Computed values

Compound & Space group & System & Theory & Remark & Result \\
\hline
purple plague (gold dialuminide) & - & -2% biaxial strain in the (111) plane & HSE06 & - & electronic DOS in a window of about ±0.2 eV centered on the Fermi energy 0.255 states/eV per atom; average vF 12.40 10⁵ m/s \\
CdAg3 & Cmcm & - & LDA & doubtful: it includes the strain energy of another functional's geometry & relative energy vs. the Pm-3m polymorph 12.32 meV atom⁻¹ \\
Al2PAs & R-3m & - & PBEsol & - & calculated band gap 0.32 eV \\
Au4CdHgBr8 & Amm2 & on the lattice of Ag4CdHgBr8 & LDA & - & calculated band gap 0.36 eV \\